DFT results

Formula & Space group & Functional & Remark & Result \\
\hline
C12H12ClNO3 & P-1 & r²SCAN+rVV10 & - & bulk modulus 14 GPa \\
C14H15BrN2O2 & C2 & r²SCAN+rVV10 & - & distance to the next valence band 0.08 eV \\
C8H18N3OP & P-1 & r²SCAN+rVV10 & - & bulk over shear modulus 1.91; longitudinal sound speed 3.88 km/s; transverse sound speed 2.15 km/s; mean sound speed 2.40 km/s; Debye temperature 350 K; minimum lattice thermal conductivity 1.1 W/(m K) \\
LaCeZn2As2O2 & P4mm & DFT-r2SCAN & - & quadrupole coupling size (Zn) 2.34 MHz; highest NQR line (Zn) 0.653 MHz; field gradient Vzz (O) 0.40 ×10²¹ V/m²; field gradient's asymmetry (O) 0.23; quadrupole coupling size (O) 0.251 MHz; highest NQR line (O) 0.074 MHz \\
W2Cr3Mn & R-3m & DFT-r2SCAN & - & electrons per atom (filled shells, W 5d) 4.9; band centre from the Fermi level (filled shells, W 5d) -2.75 eV; electrons per atom (filled shells, Cr 3d) 5.2; band centre from the Fermi level (filled shells, Cr 3d) -2.32 eV; electrons per atom (filled shells, Mn 3d) 5.7; band centre from the Fermi level (filled shells, Mn 3d) -2.68 eV \\
Ba3Pt8Zn & R3m & DFT-r2SCAN & - & mean Bader basin volume (Ba) 21.3 Å³; mean Bader basin volume (Pt) 20.4 Å³; mean Bader basin volume (Zn) 16.3 Å³ \\
CaPbHgO4 & P2/m & DFT-HSE06 & - & calculated band gap 1.42 eV \\
C10H20MnO12 & P-1 & r²SCAN+U+rVV10 & - & mean spins with what they induce (Mn) 5 μB \\
FeRh2Zn & P4/mmm & DFT-r2SCAN & - & plasma frequency 4.25 eV; rms Fermi velocity 5.09 ×10⁵ m/s; resistivity times mean free path 14.4 ×10⁻¹⁶ Ω m²; lowest plasma frequency 3.69 eV; highest plasma frequency 5.19 eV; resistivity times mean free path along best axis 9.79 ×10⁻¹⁶ Ω m² \\
Y2CuZn5 & Cmcm & DFT-r2SCAN & - & electrons per atom (filled shells, Y 4d) 2.6; band centre from the Fermi level (filled shells, Y 4d) -2.02 eV; electrons per atom (filled shells, Cu 3d) 9.7; band centre from the Fermi level (filled shells, Cu 3d) -3.06 eV; electrons per atom (filled shells, Zn 3d) 10; band centre from the Fermi level (filled shells, Zn 3d) -7.42 eV \\
AgRhF4 & P21/c & GW (G0W0@r²SCAN) & - & calculated band gap 2.64 eV \\
rutile-type cobaltous fluoride & - & DFT-HSE06 & - & calculated band gap 5.02 eV \\
NiPtGa6 & C2/m & DFT-r2SCAN & metallic, and in good metals electrons carry most of the heat & bulk over shear modulus 3.00; longitudinal sound speed 3.81 km/s; transverse sound speed 1.83 km/s; mean sound speed 2.06 km/s; Debye temperature 239 K; minimum lattice thermal conductivity 0.63 W/(m K) \\
CrSn3Br2Cl6 & C2/m & r²SCAN+U+rVV10 shifted to the HSE06 gap & - & calculated onset above band gap 0.14 eV; onset of direct absorption at 10 per μm 3.91 eV; direct absorption at 589 nm 0.00 per μm; efficiency of an ideal solar cell 0.5 μm thick by direct absorption 9.2 % \\
Zr2OsPtSb2 & I-42d & DFT-r2SCAN & - & nearest neighbours (Os–Sb) 2.72 Å; nearest neighbours (Zr–Os) 2.75 Å; nearest neighbours (Zr–Pt) 2.76 Å \\
K3LaGe2O7 & P63/mmc & DFT-r2SCAN & - & mean Bader basin volume (K) 21.1 Å³; mean Bader basin volume (La) 18.3 Å³; mean Bader basin volume (Ge) 8.1 Å³; mean Bader basin volume (O) 18.6 Å³ \\